Na3Ca3GaP4 (P63mc) was studied in DFT-r2SCAN, where its mean Bader basin volume (Na) equals 10.7 Å³, its mean Bader basin volume (Ca) equals 14.6 Å³, its mean Bader basin volume (Ga) equals 14.0 Å³ and its mean Bader basin volume (P) equals 41.0 Å³.